Simulation summary

ZrMoWO8 (No. 156)
functional: LDA
remark: doubtful: it includes the strain energy of another functional's geometry
energy of mixing from ZrMo2O8 and ZrW2O8 in the P-3m1 structure: 0.209 meV/atom